{"formula": "Cu adatom on a pseudomorphic monolayer of Zn on Cu(111)", "xc": "transition-state theory on RPBE with r2SCAN+rVV10's prefactor", "remark": "not checked against measurements; the added element's arrangement is assumed; only a scale, as the barrier is under 3 kT", "rate constant k_hop(25 °C) per path, easiest direction [s⁻¹]": 2.6e+11, "rate constant k_hop(100 °C) per path, easiest direction [s⁻¹]": 3.9e+11, "rate constant k_hop(250 °C) per path, easiest direction [s⁻¹]": 6.2e+11, "rate constant k_hop(400 °C) per path, easiest direction [s⁻¹]": 7.9e+11}
{"formula": "isolated Co adatom on Ru(0001) covered with 0.25 ML of C", "xc": "transition-state theory on RPBE with r2SCAN+rVV10's prefactor", "remark": "not checked against measurements; the added element's arrangement is assumed", "rate constant k_hop(25 °C) per path, easiest direction [s⁻¹]": 87, "rate constant k_hop(100 °C) per path, easiest direction [s⁻¹]": 12000, "rate constant k_hop(250 °C) per path, easiest direction [s⁻¹]": 3.4e+06, "rate constant k_hop(400 °C) per path, easiest direction [s⁻¹]": 7.9e+07}
{"formula": "single Mo adatom on a pseudomorphic Ta bilayer on Mo(110)", "xc": "transition-state theory on PBEsol with r2SCAN+rVV10's prefactor", "remark": "not checked against measurements; the added element's arrangement is assumed", "rate constant k_hop(25 °C) per path, easiest direction [s⁻¹]": 25000, "rate constant k_hop(100 °C) per path, easiest direction [s⁻¹]": 1e+06, "rate constant k_hop(250 °C) per path, easiest direction [s⁻¹]": 6.9e+07, "rate constant k_hop(400 °C) per path, easiest direction [s⁻¹]": 7.1e+08}
{"formula": "a single Cu adatom on W(110) under 3% of biaxial tension", "xc": "transition-state theory on RPBE with r2SCAN+rVV10's prefactor", "remark": "not checked against measurements", "rate constant k_hop(25 °C) per path, easiest direction [s⁻¹]": 1.7e+07, "rate constant k_hop(100 °C) per path, easiest direction [s⁻¹]": 1.5e+08, "rate constant k_hop(250 °C) per path, easiest direction [s⁻¹]": 1.7e+09, "rate constant k_hop(400 °C) per path, easiest direction [s⁻¹]": 6.7e+09}